Simulation summary

| formula | space group | system | functional | remark | result |
|---|---|---|---|---|---|
| BaPbAsBr | Pmm2 | - | GGA-PBE | doubtful: the gap is so narrow that the bands may be inverted | hole conductivity effective mass (directional harmonic mean) 0.967 m_0 |
| NbW2MoSi8 | P2/m | under biaxial strain of +2.25% in the (010) plane | LDA | doubtful | ΔE vs. the undeformed cell 17.38 meV atom⁻¹ |